Calculated properties

compound  case  theory  remark  result
α-cristobalite SiO2(101) with 4.9 single silanols per nm²  band of the skeletal bend at CH bonded to two C (mixed with the C-C stretch of CH bonded to two C; skeletal bend at C bonded to two C and Si; the higher in wavenumber of 2 such; one mode per cell) at the reacting site after the step O-H* + SiPh(OMe)3 → O-SiPh(OMe)2* + MeOH, 1.6 nm² cell  rev-vdW-DF2  such values missed their lab check in r2SCAN+rVV10; the product may have lower forms  band position (harmonic approximation) 992 cm-1
adsorbate-free Si(001)-(2x1)  band of the wag of SiH2 bonded to Cl and Si (one mode per cell) at the reacting site after the step SiH3Cl(g) → SiH2Cl* + H* (at the two atoms of one dimer (bare Si and bare Si)), 2.4 nm² cell  r2SCAN+rVV10  the product may have lower forms  band position (harmonic approximation) 788 cm-1; ω<sub>harm</sub> (D in place of H) 596 cm-1